Calculated properties

We ran r²SCAN on tetragonal ZrTiPd(001) surface (space group No. 129) (10.5 Å thin film) and found that its surface energy is 2.42 J/m2.

We ran r²SCAN on monoclinic Ta3NbAs2P2 (space group No. 8) and found that its mean distance from Nb to its 6 nearest neighbours is 2.579 Å and its mean distance from Ta to its 6 nearest neighbours is 2.578 Å.